Calculated properties

Formula  Symmetry  Theory  Theoretical energy band gap [eV]
SnGeS2  Pmn21  GW (G0W0 from PBE)  1.03